FeSi-type RuSi (space group P213), interstitial C atom / HSE06 hybrid DFT (remark: this charge state isn't settled) / shortest C–Ru bond length, q = +3: 1.98 Å